Simulation summary

According to HSE06, SrLa2O4 (R-3m) has an enthalpy of formation of -3.17 eV atom⁻¹.
According to r2SCAN, WOs (Pmma) has an enthalpy of formation of 0.12 eV atom⁻¹.
At the r2SCAN level, Mg4NiSb (Cmce) shows an enthalpy of formation of -0.16 eV atom⁻¹.
At the PBEsol level, PrAu3In2 (P-3m1) shows an enthalpy of formation of -0.51 eV atom⁻¹.